{"compound": "ordered Ba0.5Sr0.5Cu2O2", "space_group": "#119", "method": "PBEsol", "mean electron effective mass [m_e]": 0.36}
{"compound": "Al7N2P5", "space_group": "#160", "method": "OFR2", "mean electron effective mass [m_e]": 0.23}